Simulation summary

Crystal; Symmetry; System; Theory; Remark; Result
Cd3Se2Te (100) surface; Imm2; 13.2 Å thin film; r2SCAN+SOC; doubtful: it includes the strain energy of another functional's geometry; surface energy 0.3 J/m²
AgCu3Al3; R3m; (11-20) surface, 5.5 Å film; PBEsol; doubtful: the cells may differ in a second way, such as a distortion that only some of them made, so their differences needn't come from the stated change; density of states within about 0.2 eV of the Fermi level 0.377 states/eV per atom
Ta3WMo2; P4/mmm; -; r2SCAN+SOC; -; formation energy -0.2 eV per atom
Ga4BiSb3; P-43m; -; LDA; doubtful: it includes the strain energy of another functional's geometry; energy of mixing from GaSb and GaBi in the F-43m structure 4.715 meV/atom
MgHfRhGa; F-43m; neutral hydrogen interstitial defect, 32-atom supercell; PBEsol; -; density of states within about 0.4 eV of the Fermi level 0.415 states/eV per atom
CdZnSSe; Pmm2; gallium-for-zinc substitution (site 2 of 3), substitution level 1/6; PET-OMat-S (machine-learned potential); -; substitution energy 1.0 eV
WMo3P6As2; Cm; neutral antisite tungsten on the arsenic sublattice (next to 3 Mo and 1 P), pure-element reservoirs, 36-atom supercell; PBEsol; -; formation energy 3.5 eV
BaP2O4H4; Ccce; fluorine-for-oxygen substitution, substitution level 1/16; HSE06+D3(BJ); -; "calculated gap between filled and empty levels 2.788 eV; net spin moment of the cell 1 μB; largest spin moment on one atom 0.145 μB"
MnAu2Al; P4/mmm; rhenium-for-manganese substitution, substitution level 1/8; optB86b-vdW; "not the ground state; doubtful: it includes the strain energy of another functional's geometry"; substitution energy 1.4 eV
Sc6Zn4CdSi; Cmmm; -; PBEsol; -; volume 18 Å³ per atom
MnAl2Ge (001) surface; Cmcm; 3.9 Å thin film; PBEsol+SOC; -; "density of states within about 0.2 eV of the Fermi level 0.518 states/eV per atom; largest spin moment on one atom 0.464 μB; largest orbital moment on one atom, in size 0.004 μB"
AgCuInGaSe4; I-4; -; r2SCAN+D3(BJ); -; "calculated widest gap near the Fermi level 0.365 eV; calculated gap between filled and empty levels 0.365 eV"